Calculated properties

Q: What does r2SCAN on HSE06 geometries give for Ga on Al's site next to Mg on Al's site in wurtzite AlN (space group P63mc) (charge 0, spin 1/2, about Cs symmetry, nucleus: Ga with 4 N at 1.92 to 1.96 Å, part of the defect, 1.96 Å from the atom with the most spin)?
A: The quadrupole coupling eQVzz/h of ⁶⁹Ga is 17.4 MHz and the net spin on the atom (in its Voronoi cell) is -0.005 electrons.

Q: What does rev-vdW-DF2 give for the band of the umbrella of CH3 bonded to C (4 modes per cell) at the reacting site after the step SiH3(NiPr2) → SiH3* + NiPr2* on Mo(110) (clean) (1.1 nm² supercell) (remark: such values missed their lab check in r2SCAN+rVV10; the product may have lower forms)?
A: The harmonic wavenumber (intensity-weighted mean) is 1353 cm-1.

Q: What does transition-state theory on HSE06-D3(BJ)//r2SCAN+rVV10 give for the etch step *Ga + *NH2 + HF(g) + NH3(g) → *Ga-F + NH3(g) + NH3(g) (HF turning NH2 into NH3, with NH3 as the proton's relay) on GaN(0001), with NH2 on three in four of the top Ga atoms and NH3 on the rest (1.05 nm² cell) (remark: not checked against measurements; the polar slab has an unscreened field)?
A: The log10 of the rate constant of crossing the barrier in s⁻¹ (from an intermediate, 25 °C) is -10.0, the log10 of the rate constant of crossing the barrier in s⁻¹ (from an intermediate, 250 °C) is 0.0 and the log10 of the rate constant of crossing the barrier in s⁻¹ (from an intermediate, 600 °C) is 5.3.

Q: What does ωB97M-V with measured sublimation enthalpies give for the reaction Ir(MeCp)(chd)(g) + 9/4 N2H4(g) → Ir(s) + C6H6(g) + 9/2 HCN(g) + 15/4 H2(g) + 3/2 CH4(g) (chd: 1,3-cyclohexadiene) (remark: this method missed its lab check)?
A: The reaction enthalpy at 298 K is 1.89 eV.